First-principles data

Within LDA, the point defect Ge_P (site 3 of 10) in BaSi7P10 (P1, No. 1) (1 of 20 replaced) (remark: doubtful: it includes the strain energy of another functional's geometry) is found to have a substitution energy of 1.46 eV.
Within r²SCAN, the (010) face of ScBiSe3 (P2_1/m, No. 11) (t_film = 3.9 Å) is found to have an E_vac − E_VBM of 5.90 eV.
Within PET-OMat-S (machine-learned potential), Co4Al2Si3Ge (Cm, No. 8) is found to have a cell volume per atom of 12.8 Å3/atom.
Within r²SCAN, the point defect W_V (site 1 of 2) in V3Mo5 (P4/mmm, No. 123) (1 of 12 replaced) is found to have a lattice constant a of 3.092 angstrom, a c-axis lattice parameter of 12.34 angstrom, an average bond length at the dopant site (8 nearest neighbors) of 2.691 angstrom and a change in average atomic volume of 0.684 %.
Within PBEsol, TiMnRh2 (P4/mmm, No. 123) is found to have an E_form of -0.49 eV atom⁻¹.
Ba7ZrCa4Au4 (Cm) (middle pair) was studied in HSE06, where its DOS within ~0.4 eV of EF equals 0.834 states/eV per atom.
Within PBEsol, SrMgGe (Pnma) is found to have an E_form of -0.57 eV atom⁻¹.
The point defect Ru_Fe in MnFeSi2 (P4/mmm, No. 123) (1 of 8 replaced) was studied in HSE06, where its DOS within ~0.4 eV of EF equals 0.467 states/eV per atom.
Zr2SSe3 (Pmn2_1, No. 31) was studied in mBEEF (remark: doubtful: it includes the strain energy of another functional's geometry), where its E_form equals -1.52 eV atom⁻¹.
Within r2SCAN+rVV10, the point defect N_O in Sc3PdO (Cmcm, No. 63) (1 of 6 replaced) is found to have a DOS within ~0.4 eV of EF of 0.746 states/eV per atom.
Within r²SCAN, the (100) face of Hf5N4 (I4/m, No. 87) (t_film = 14.2 Å) is found to have a work function Φ of 2.78 eV.
Pb substituting for In (10-fold site) in NiIn5 (I4/mcm) (1 in 20) was studied in PBEsol (remark: doubtful), where its DOS within ~0.4 eV of EF equals 0.342 states/eV per atom.
Within SOGGA11, the point defect O_i (q = 0) in Ca2Pt3Zn (R-3m, No. 166) (simulation box of 24 atoms) is found to have a DOS within ~0.4 eV of EF of 0.358 states/eV per atom.
RuCo5Cu2 (Immm, No. 71) was studied in PBEsol+DMFT, where its largest lasting magnetic moment of any d shell in the paramagnetic regime equals 0.978 μB, its largest instantaneous d-shell magnetic moment equals 1.673 μB and its quasiparticle mass renormalization equals 2.545.
Within WC, the (110) face of TaRuAu (I4mm, No. 107) (t_film = 7.0 Å) is found to have a work function Φ of 4.94 eV.
Within HISS, the (0001) surface of Ba2Sr7 (P-3m1) (12.3 Å film) (remark: doubtful: it includes the strain energy of another functional's geometry) is found to have a specific surface energy of 0.39 J m-2.
The point defect Va_Al (q = 0) (5-fold site) in La2Zn5Al3 (P-4m2, No. 115) (30-site supercell, all Δμ = 0 relative to the elemental phases) was studied in PET-MAD-S 1.6 (machine-learned potential), where its defect formation energy equals 0.97 eV.
The point defect Ag_Bi in Zr6BiSb (Pm-3, No. 200) (1 of 4 replaced) was studied in r²SCAN, where its lattice constant a equals 5.635 angstrom, its average bond length at the dopant site (12 nearest neighbors) equals 3.125 angstrom and its change in average atomic volume equals -0.827 %.
BaZnAlSi2 (I-4m2, No. 119) was studied in r2SCAN+SOC, where its DOS within ~0.2 eV of EF equals 0.376 states/eV per atom.
Within HSE06+D3, a 2D sheet of Sb2OSSe (C2/m, No. 12) (1-layer slab) is found to have a cleaving energy of 0.29 J m-2.
A (0001) film of Pt2Cu (about 13 Å thick, with Ni for the outermost Pt) was studied in MS0, where its degree of spin polarisation around EF equals -26.69 % and its maximum local spin moment equals 0.984 μB.
The point defect P_S (next to 3 Sn) in HfSnS2Se2 (C2/m, No. 12) (1 of 8 replaced) was studied in LAK (remark: doubtful), where its theoretical widest gap in the density of states around EF equals 0.838 eV.
Ni7Cu2 (P-62m) was studied in PBEsol, where its wavenumber of the lowest-lying optical phonon at the Brillouin zone centre (negative if imaginary) equals 33.75 cm-1.
The point defect Va_Ti (q = 0) in TiAl3 (P6_3/mmc, No. 194) (48-site supercell, μ_Al at the Al-rich limit) was studied in PBEsol, where its defect formation energy equals -0.14 eV.
The (110) surface of LaYRuCu (F-43m) (7.3 Å film) was studied in HSEsol+SOC (remark: doubtful: it includes the strain energy of another functional's geometry), where its specific surface energy equals 1.19 J m-2.
Within HSE06, the (100) surface of FeNi5Ga2 (I4/mmm) (5.5 Å film) (remark: doubtful) is found to have a work function Φ of 4.31 eV.
Within PBEsol, the point defect Va_Ta (q = 0) (site 2 of 2) in ZrTa3C4 (Pmmm, No. 47) (simulation box of 32 atoms) is found to have a DOS within ~0.4 eV of EF of 0.262 states/eV per atom.
Au substituting for Rh (6-fold site) in Yb4Rh7Sb6 (Im-3m) (1 in 14) was studied in r²SCAN, where its lattice constant a equals 8.777 angstrom, its average bond length at the dopant site (6 nearest neighbors) equals 2.874 angstrom and its change in average atomic volume equals 2.021 %.
Experiment gives bulk Zr3Al2 (P42/mnm) a band gap of 0 eV (metallic, no gap). Within HSE06, the (100) face of Zr3Al2 (P4_2/mnm, No. 136) (t_film = 7.6 Å) is found to have a theoretical VBM–CBM gap of 0.00 eV.
Within PBEsol, Mg4In2N (I4_1/amd, No. 141) is found to have a DOS within ~0.4 eV of EF of 0.184 states/eV per atom, a GH of 45.06 GPa, a VRH Young's modulus of 109.3 GPa, a single-crystal elastic constant C11 of 110.8 GPa, a single-crystal elastic constant C12 of 45.76 GPa and a single-crystal elastic constant C13 of 38.71 GPa.
Within LDA, a (100) film of TiPt8 (about 8 Å thick, with Pd for the outermost Pt) is found to have a work function Φ of 5.09 eV.
Within HSE06, a neutral O interstitial in Ga7P3AsSb3 (Cm) (42-atom cell) is found to have a theoretical occupied-unoccupied gap of 0.047 eV.